Computed values

* hexagonal BaLa2Zn6 [P6/mmm, No. 191]: r2SCAN meta-GGA optical reflectivity R at 450 nm 44 %, optical reflectivity R at 550 nm 64 %, optical reflectivity R at 633 nm 61 %, optical reflectivity R at 650 nm 62 %
* orthorhombic Sr6AgAu5 [Cmmm, No. 65]: r2SCAN meta-GGA optical reflectivity R at 450 nm 29 %, optical reflectivity R at 550 nm 40 %, optical reflectivity R at 633 nm 44 %, optical reflectivity R at 650 nm 48 %
* hexagonal SrHg3 [P63/mmc, No. 194]: r2SCAN meta-GGA optical reflectivity R at 450 nm 58 %, optical reflectivity R at 550 nm 46 %, optical reflectivity R at 633 nm 56 %, optical reflectivity R at 650 nm 57 %
* SrNi4As2 [Cmmm]: r2SCAN meta-GGA optical reflectivity R at 450 nm 44 %, optical reflectivity R at 550 nm 56 %, optical reflectivity R at 633 nm 56 %, optical reflectivity R at 650 nm 56 %
* hexagonal Cu5As [P-62m, No. 189]: r2SCAN meta-GGA optical reflectivity R at 450 nm 64 %, optical reflectivity R at 550 nm 62 %, optical reflectivity R at 633 nm 65 %, optical reflectivity R at 650 nm 65 %
* Sc3Mg2Pd2 [C2/m]: r2SCAN meta-GGA optical reflectivity R at 450 nm 48 %, optical reflectivity R at 550 nm 55 %, optical reflectivity R at 633 nm 57 %, optical reflectivity R at 650 nm 56 %
* orthorhombic SrYPt10 [Pmmm, No. 47]: r2SCAN meta-GGA optical reflectivity R at 450 nm 59 %, optical reflectivity R at 550 nm 65 %, optical reflectivity R at 633 nm 66 %, optical reflectivity R at 650 nm 66 %
* tetragonal ScNiB4 [I4/mmm, No. 139]: r2SCAN meta-GGA optical reflectivity R at 450 nm 44 %, optical reflectivity R at 550 nm 48 %, optical reflectivity R at 633 nm 52 %, optical reflectivity R at 650 nm 51 %
* Ca2Ni3Si5 [Ibam]: r2SCAN meta-GGA optical reflectivity R at 450 nm 41 %, optical reflectivity R at 550 nm 43 %, optical reflectivity R at 633 nm 51 %, optical reflectivity R at 650 nm 52 %
* BaMg2PdGa [P4/mmm]: r2SCAN meta-GGA optical reflectivity R at 450 nm 56 %, optical reflectivity R at 550 nm 53 %, optical reflectivity R at 633 nm 47 %, optical reflectivity R at 650 nm 46 %
* orthorhombic V3Ru [Cmcm, No. 63]: r2SCAN meta-GGA optical reflectivity R at 450 nm 58 %, optical reflectivity R at 550 nm 61 %, optical reflectivity R at 633 nm 64 %, optical reflectivity R at 650 nm 64 %
* tetragonal TiNi6Pd [P4/mmm, No. 123]: r2SCAN meta-GGA optical reflectivity R at 450 nm 65 %, optical reflectivity R at 550 nm 66 %, optical reflectivity R at 633 nm 68 %, optical reflectivity R at 650 nm 68 %
* monoclinic Ti3Nb2Si4 [P21/c, No. 14]: r2SCAN meta-GGA optical reflectivity R at 450 nm 45 %, optical reflectivity R at 550 nm 49 %, optical reflectivity R at 633 nm 54 %, optical reflectivity R at 650 nm 55 %
* orthorhombic AuTeO4 [Cmmm, No. 65]: r2SCAN+rVV10 optical reflectivity R at 450 nm 16 %, optical reflectivity R at 550 nm 18 %, optical reflectivity R at 633 nm 21 %, optical reflectivity R at 650 nm 22 %
* IrCu2Zn8 [Immm]: r2SCAN meta-GGA optical reflectivity R at 450 nm 55 %, optical reflectivity R at 550 nm 58 %, optical reflectivity R at 633 nm 67 %, optical reflectivity R at 650 nm 67 %
* tetragonal Mg2GaSn3 [P4/mmm, No. 123]: r2SCAN meta-GGA optical reflectivity R at 450 nm 81 %, optical reflectivity R at 550 nm 81 %, optical reflectivity R at 633 nm 82 %, optical reflectivity R at 650 nm 83 %
* Mg2Ag5Zn2 [P-6m2]: r2SCAN meta-GGA optical reflectivity R at 450 nm 66 %, optical reflectivity R at 550 nm 79 %, optical reflectivity R at 633 nm 81 %, optical reflectivity R at 650 nm 81 %
* rhombohedral BaCa2MgIn4 [R-3m, No. 166]: r2SCAN meta-GGA optical reflectivity R at 450 nm 57 %, optical reflectivity R at 550 nm 67 %, optical reflectivity R at 633 nm 68 %, optical reflectivity R at 650 nm 68 %
* orthorhombic SrPdZn2 [Cmcm, No. 63]: r2SCAN meta-GGA optical reflectivity R at 450 nm 51 %, optical reflectivity R at 550 nm 67 %, optical reflectivity R at 633 nm 69 %, optical reflectivity R at 650 nm 70 %
* tetragonal YAgAu [I4mm, No. 107]: r2SCAN meta-GGA optical reflectivity R at 450 nm 48 %, optical reflectivity R at 550 nm 55 %, optical reflectivity R at 633 nm 54 %, optical reflectivity R at 650 nm 55 %
* trigonal La2Ir [P-3m1, No. 164]: r2SCAN+rVV10 optical reflectivity R at 450 nm 34 %, optical reflectivity R at 550 nm 37 %, optical reflectivity R at 633 nm 54 %, optical reflectivity R at 650 nm 57 %
* tetragonal SrPt3As [I4mm, No. 107]: r2SCAN meta-GGA optical reflectivity R at 450 nm 51 %, optical reflectivity R at 550 nm 46 %, optical reflectivity R at 633 nm 53 %, optical reflectivity R at 650 nm 53 %
* tetragonal Ba2PdPt3Al4 [P-4m2, No. 115]: r2SCAN meta-GGA optical reflectivity R at 450 nm 55 %, optical reflectivity R at 550 nm 61 %, optical reflectivity R at 633 nm 66 %, optical reflectivity R at 650 nm 67 %
* hexagonal Hf3NiRh2Al3 [P-62m, No. 189]: r2SCAN meta-GGA optical reflectivity R at 450 nm 53 %, optical reflectivity R at 550 nm 54 %, optical reflectivity R at 633 nm 51 %, optical reflectivity R at 650 nm 51 %